formula & space group & functional & remark & formation energy [eV/atom] & observed \\
\hline
H4SnNCl3 & R3 & GGA-PBEsol & - & -0.81 & - \\
trigonal TaCo2P2 & P-3m1 & MS0 & - & -0.52 & - \\
orthorhombic KAuSe & Pnma & WC & doubtful: it includes the strain energy of another functional's geometry & -0.67 & - \\
AlB2-type tantalum diboride & P6/mmm & AM05 & - & -0.73 & formation enthalpy -209.3 kJ/mol, or -0.7231 eV/atom (298 K) \\
rhombohedral CdSiS3 & R-3 & r2SCAN+D3(BJ) & - & -0.70 & - \\
Ba2FeH6 & Fm-3m & WC & - & -0.52 & - \\
orthorhombic ordered InAs0.25Sb0.75 & Pmm2 & optB88-vdW & - & -0.11 & - \\
trigonal SrLaIr & P3m1 & TPSS & - & -0.29 & - \\
monoclinic Li2CrOCl5 & Cm & vdW-DF-cx & doubtful: it includes the strain energy of another functional's geometry & -1.56 & - \\
orthorhombic ordered Ba0.5Ca0.5Cu2Si2N & Cmmm & HSE06 & - & -0.41 & - \\
orthorhombic AgCd2GaTe4 & Pmn21 & LDA & doubtful: it includes the strain energy of another functional's geometry & -0.25 & - \\
rhombohedral B3AlP2As2 & R3m & WC & doubtful: it includes the strain energy of another functional's geometry & -0.09 & - \\
monoclinic K2Tl3InBr6 & C2 & HSE06 & - & -1.26 & - \\
tetragonal ordered In0.5Ga0.5Sb & P-4m2 & r²SCAN & - & -0.22 & - \\
RuCuAl & P4/nmm & SevenNet-0 (machine-learned potential) & - & -0.37 & - \\
monoclinic SrLi2GeS2Se2 & C2 & r²SCAN & - & -1.38 & - \\
TiSn3SSe7 & P3m1 & r2SCAN+D3(BJ) & - & -0.65 & - \\
tetragonal Fe8Al & I4/mmm & r²SCAN & - & -0.06 & - \\
trigonal MgSb2C2 & P-3m1 & LDA & doubtful: it includes the strain energy of another functional's geometry & 0.67 & - \\
hexagonal LuIr3B2 & P6/mmm & OFR2 & - & -0.68 & - \\
monoclinic K4CaSnSe2Te2 & Pm & GGA-PBEsol & - & -0.99 & - \\
tetragonal AuInSn2 & P4mm & r²SCAN & - & 0.05 & - \\
cubic Mg3ZnN & Pm-3m & SCAN & doubtful: it includes the strain energy of another functional's geometry & -0.41 & - \\
rhombohedral Ga5PN3Sb & R3m & HSE06 & - & -0.16 & - \\
In4GaAs5 & I-4 & PET-MAD-S 1.6 (machine-learned potential) & - & -0.39 & - \\
monoclinic Cd3Ga3As3SeS2 & Cm & LDA & doubtful: it includes the strain energy of another functional's geometry & -0.46 & - \\
C2CdN2S2 & P21/c & MACE-MPA-0+D3(BJ) (machine-learned potential) & - & 0.04 & C2CdN2S2 (phase not stated): formation enthalpy 0.077 eV/atom (298 K) \\
hexagonal TiPdSi & P63mc & LAK & - & -0.60 & - \\
trigonal C4Nb7Mo & P3m1 & r²SCAN & - & -0.56 & - \\
orthorhombic SrMgSi & Pnma & GGA-PBEsol & - & -0.43 & - \\
tetragonal Ag2BiGaTe4 & I-4 & GGA-PBEsol & - & -0.09 & - \\
TaSi & I41md & SCAN & - & -0.07 & - \\